Calculated properties

r2SCAN+rVV10 run on NiZnAsBr (P3m1) finished: mass per unit volume = 6.28 g/cm³, signed distance to the hull of all other phases (positive above) = 47 meV per atom, cohesive energy = 3.29 eV atom⁻¹, density of states at the Fermi energy = 0.29 per eV per atom
r2SCAN meta-GGA run on V3GaC2 (vanadium gallium carbide) (P63/mmc) finished: mass per unit volume = 6.31 g/cm³, signed distance to the hull of all other phases (positive above) = -4 meV per atom, cohesive energy = 5.95 eV atom⁻¹, density of states at the Fermi energy = 0.57 per eV per atom
r2SCAN meta-GGA run on CrGe4 (chromium germanide) (I4/mmm) finished: V/N = 17.9 Å^3/atom
r2SCAN meta-GGA run on CoTe2 (cobalt telluride) (P-3m1) finished: formation energy per atom = -0.15 eV atom⁻¹; vs measured: CoTe2 (Pnnm): formation enthalpy -19.5 kcal/mol (measured at 603-723 K, corrected to 298 K with estimated heat capacity change, emf cell)
r2SCAN+rVV10 run on FeTa2Te6 (iron tantalum telluride) (C2/m), nonmagnetic calculation finished: mass per unit volume = 8.27 g/cm³, cohesive energy = 4.28 eV atom⁻¹, density of states at the Fermi energy = 0.374 per eV per atom
r2SCAN+DMFT at 600 K with a fixed double counting, paramagnetic run on Co2C (cobalt carbide) (Pnnm) finished: theoretical paramagnetic-phase band gap from dynamical mean-field theory = 0.0 eV, highest DMFT-calculated instantaneous local moment along the quantization axis = 1.43 μ_B, largest screened local moment along one axis from paramagnetic DMFT = 0.20 μ_B
r2SCAN meta-GGA run on MgNiFeRuO6 (R3) finished: formation energy per atom = -1.63 eV atom⁻¹
a learned potential, on a structure that the potential relaxed and DFT didn't run on Ag4S4O7 (C2) finished: volume of the MLFF-optimized structure without DFT optimization = 15.39 Å^3/atom, ΔEf with both energy and relaxation from an ML potential instead of DFT = -0.850 eV atom⁻¹, energy relative to competing phases from a machine-learning potential, on a geometry optimized with the potential but not with DFT = 27 meV per atom
DFT-LDA run on Ti5Cu (Fd-3m) finished: mass per unit volume = 5.45 g/cm³, signed distance to the hull of all other phases (positive above) = 150 meV per atom, density of states at the Fermi energy = 1.71 per eV per atom
PBEsol+DMFT at 600 K with a fixed double counting, paramagnetic run on ZrTiMn3Si (zirconium titanium manganese silicide) (P63mc), double counting: fixed, bands: pbesol, kelvin: 600 finished: theoretical paramagnetic-phase band gap from dynamical mean-field theory = 0.0 eV, m*/m_DFT from DMFT = 2.28, DMFT-calculated electronic heat capacity coefficient per f.u. = 38.8 mJ/(mol K²), largest screened local moment along one axis from paramagnetic DMFT = 1.16 μ_B, highest DMFT-calculated instantaneous local moment along the quantization axis = 2.35 μ_B
r2SCAN meta-GGA run on Cu2GeO5 (P1) finished: maximum local magnetic moment = 0.65 μ_B, spontaneous magnetization = 0.00 T, magnitude of the spin polarisation P at the Fermi energy = 0.00 %, energy change from FM to the most stable non-FM ordering = -46 meV per magnetic atom
r2SCAN meta-GGA run on Sr2CaH6 (P21/c) finished: V/N = 13.8 Å^3/atom
r2SCAN+DMFT at 600 K with J = 1.25 eV and a fixed double counting, paramagnetic run on Co3Mo8N12 (cobalt molybdenum nitride) (P-31m), j: 1.25, double counting: fixed, bands: r2scan, kelvin: 600 finished: theoretical paramagnetic-phase band gap from dynamical mean-field theory = 0.0 eV, largest screened local moment along one axis from paramagnetic DMFT = 1.76 μ_B, highest DMFT-calculated instantaneous local moment along the quantization axis = 2.04 μ_B
r2SCAN meta-GGA run on Ba2MgO3 (C2/c) finished: shear modulus of elasticity = 36 GPa, Young modulus = 94 GPa
r2SCAN meta-GGA run on Al2Ge3N4 (Pca21) finished: theoretical band gap = 0.77 eV
r2SCAN+rVV10 run on Ag-Pb-Sn-Bi compound AgPbSn2Bi2 (P4bm), nonmagnetic calculation finished: formation energy per atom = 0.09 eV atom⁻¹
r2SCAN+rVV10 run on LaYNiS5 (lanthanum yttrium nickel sulfide) (P-1) finished: mass per unit volume = 4.53 g/cm³, signed distance to the hull of all other phases (positive above) = 92 meV per atom, cohesive energy = 5.25 eV atom⁻¹, density of states at the Fermi energy = 0.14 per eV per atom
r2SCAN meta-GGA run on KSrTiRuO6 (Pmmm) finished: magnetic moment = 0.00 Bohr magnetons per atom
r2SCAN+rVV10 run on Ni2HfZrS6 (nickel hafnium zirconium sulfide) (P3m1) finished: magnetic moment = 0.05 Bohr magnetons per atom
r2SCAN+rVV10 run on Ni3V5Te8 (nickel vanadium telluride) (Pm) finished: mass per unit volume = 6.69 g/cm³, signed distance to the hull of all other phases (positive above) = 98 meV per atom, cohesive energy = 4.09 eV atom⁻¹, density of states at the Fermi energy = 0.38 per eV per atom
r2SCAN+rVV10 run on YScTe3 (yttrium scandium telluride) (P2/c) finished: magnetic moment = 0.00 Bohr magnetons per atom
PBEsol+DMFT at 600 K with a fixed double counting, paramagnetic run on K3TlTi2Nb2Te8 (P-3m1), double counting: fixed, bands: pbesol, kelvin: 600 finished: theoretical paramagnetic-phase band gap from dynamical mean-field theory = 0.0 eV, m*/m_DFT from DMFT = 1.63, DMFT-calculated electronic heat capacity coefficient per f.u. = 37.6 mJ/(mol K²), largest screened local moment along one axis from paramagnetic DMFT = 0.61 μ_B, highest DMFT-calculated instantaneous local moment along the quantization axis = 1.79 μ_B
r2SCAN+U run on AgNi3Fe2O4(BO3)2 (Pbam) finished: formation energy per atom = -1.65 eV atom⁻¹
HSE06 hybrid DFT run on B5C38N5 (Cm) finished: theoretical band gap = 0.33 eV